Calculated properties

At the r²SCAN level, the point defect Te_Cl (site 4 of 4) in rhombohedral Li3CuCl4 (R3m, no. 160) (1 in every 16 substituted) shows a net spin magnetisation per cell of 1 μB and a highest spin moment of any atom of 0.225 μB.
At the GGA-PBEsol level, P substituting for S in UPd2S4 (C2/c) (1 in 16) shows a net spin magnetisation per cell of 6.999 μB and a highest spin moment of any atom of 1.776 μB.
At the BEEF-vdW level, Al substituting for Zn in In2MnZnF6 (Fm-3m) (1 in 4) (remark: doubtful: the moment doesn't fit the electron count, so bands are partly filled on this k-mesh) shows a net spin magnetisation per cell of 19.56 μB and a highest spin moment of any atom of 4.546 μB.
At the r²SCAN level, the point defect Sn_As in monoclinic CsZnAs (C2/m, no. 12) (1 in every 12 substituted) (remark: doubtful) shows a net spin magnetisation per cell of 0.333 μB and a highest spin moment of any atom of 0.067 μB.
At the MS1 level, the point defect V_As× (site 2 of 6) in rhombohedral GaAl6PAs6 (R3m, no. 160) (calculated in a cell of 42 atoms) (remark: doubtful) shows a net spin magnetisation per cell of 1 μB.
At the GGA-PBEsol level, the point defect Al_Sn× (site 3 of 4) in hexagonal ZrMn6AlSn5 (P-6m2, no. 187) (calculated in a cell of 39 atoms) (remark: doubtful) shows a net spin magnetisation per cell of 36.44 μB.
At the HSE12s level, the point defect Si_P in a sheet of CrPO5 (1 in every 4 substituted) shows a net spin magnetisation per cell of 3 μB.
At the HSE level, the point defect V_K× in orthorhombic K2LiSb (Cmcm, no. 63) (calculated in a cell of 32 atoms) (remark: doubtful) shows a net spin magnetisation per cell of 0.999 μB.
At the N12 level, the point defect Al_Zn (site 1 of 2) in monoclinic ordered Mg0.5Zn0.5Se (Cm, no. 8) (+0.8% equibiaxial strain in (10-10) ∥ cubic {211}, replacing 1 in every 8) (remark: doubtful) shows a net spin magnetisation per cell of 0.000 μB and a highest spin moment of any atom of 0.000 μB.
According to TPSS, the point defect V_Cd× in cubic CdO2 (calculated in a cell of 24 atoms) (remark: doubtful: the moment doesn't fit the electron count, so bands are partly filled on this k-mesh) has a net spin magnetisation per cell of 1.64 μB and a highest spin moment of any atom of 0.113 μB.
At the HSE06+D3(BJ) level, the point defect Re_Si (site 2 of 2) in monoclinic SiSe2 (P2_1/c, no. 14) (1 in every 8 substituted) shows a net spin magnetisation per cell of 1 μB.
According to r2SCAN+D3(BJ)-ATM, the point defect Se_I (4-fold site) in orthorhombic ordered Rb0.6Li0.4I (Immm, no. 71) (1 in every 25 substituted) has a net spin magnetisation per cell of 1 μB and a highest spin moment of any atom of 0.488 μB.
According to revTPSS, Sb substituting for Cd in Mg2CdZnTe4 (I-42m) (1 in 4) (remark: doubtful) has a net spin magnetisation per cell of 0.487 μB and a highest spin moment of any atom of 0.127 μB.
At the r²SCAN level, the point defect V_Zn× (site 1 of 2) in monoclinic Rb2Zn3O4 (C2/c, no. 15) (calculated in a cell of 36 atoms) shows a net spin magnetisation per cell of 1.971 μB and a highest spin moment of any atom of 0.215 μB.
At the GGA-PBEsol level, the point defect Fe_Ta in pyrochlore Ca2Ta2O7 (1 in every 8 substituted) shows a net spin magnetisation per cell of 3 μB and a highest spin moment of any atom of 2.108 μB.
According to HSEsol, the point defect Ru_Ni in perovskite LaNiO3 (R-3c, no. 167) (doped with 12.5% ruthenium) has a net spin magnetisation per cell of 12 μB and a highest spin moment of any atom of 1.800 μB.